Calculated properties

According to HSE06, of the electrons alone, at long wavelengths, Cu2Nb2O12Ti3 (C2) has a n_max − n_min of 0.100 and a refractive index n of 2.125. When O3W (P21/c) is measured, the size of the birefringence is 0.42 (single crystal, 298 K, maximum birefringence, modified Chaulnes method) and the refractive index is 2.5 (single crystal, 298 K, mean of principal indices, modified Chaulnes method). At the r²SCAN+U, of the electrons alone, at long wavelengths level, O3W (Cc) shows a n_max − n_min of 0.004 and a refractive index n of 2.079. At the r²SCAN, of the electrons alone, at long wavelengths level, Ag2O3Te (P2_1/c) shows a n_max − n_min of 0.070 and a refractive index n of 2.294. According to HSEsol, of the electrons alone, at long wavelengths, pyrite-type MgTe2 (Pa-3) has a n_max − n_min of 0.000 and a refractive index n of 2.927. Measurements on CaO3Ti (perovskite, Pnma) find a size of the birefringence of 0.017 (at 589 nm). Measurements on CaO3Ti (perovskite, orthorhombic, Pnma) find a refractive index of 2.38 (at 589 nm). At the r²SCAN, of the electrons alone, at long wavelengths level, CaO3Ti (Pbcm) shows a n_max − n_min of 0.052 and a refractive index n of 2.315. Experimentally, LiNbO3 (R3c) has a size of the birefringence of 0.09 (single crystal, at 589 nm) and a refractive index of 2.29 (at 600 nm). At the HSE06, of the electrons alone, at long wavelengths level, paraelectric LiNbO3 shows a n_max − n_min of 0.095 and a refractive index n of 2.277. In experiments on GaP (sphalerite, F-43m), the refractive index is 3.37. According to r²SCANh, of the electrons alone, at long wavelengths, 6H-GaP has a n_max − n_min of 0.024 and a refractive index n of 2.978. At the r²SCAN, of the electrons alone, at long wavelengths level, Al3MgP5Si (P2_1) shows a n_max − n_min of 0.061 and a refractive index n of 2.742. According to r²SCAN, of the electrons alone, at long wavelengths, Pr3HfAs2F7 (R3m) has a n_max − n_min of 1.096 and a refractive index n of 2.850. At the HSE06+D3, of the electrons alone, at long wavelengths level, PtSe2 (R-3m) shows a n_max − n_min of 1.006 and a refractive index n of 3.789. At the r²SCAN, of the electrons alone, at long wavelengths level, Ba3Ti2O7 (Fmm2) shows a n_max − n_min of 0.044 and a refractive index n of 2.209. At the PBE0, of the electrons alone, at long wavelengths level, BLuO3 (Imma) shows a n_max − n_min of 0.150 and a refractive index n of 1.836. According to r²SCANh, of the electrons alone, at long wavelengths, Cs2LiO4Ta (Cmc2_1) has a n_max − n_min of 0.010 and a refractive index n of 1.665. Experimentally, CdS (P63mc) has a size of the birefringence of 0.017 (single crystal, at 1400 nm). Experimentally, CdS (hexagonal, 6mm, P63mc) has a refractive index of 2.48 (at 630 nm, uniaxial). According to HSE06, of the electrons alone, at long wavelengths, rock-salt CdS (Fm-3m) has a n_max − n_min of 0.000 and a refractive index n of 2.719. At the r²SCAN, of the electrons alone, at long wavelengths level, BrO2Ta (Im-3) shows a n_max − n_min of 0.000 and a refractive index n of 1.997. According to r²SCANh, of the electrons alone, at long wavelengths, Ge3Hf4O16Rb4 (R3m) has a n_max − n_min of 0.008 and a refractive index n of 1.559.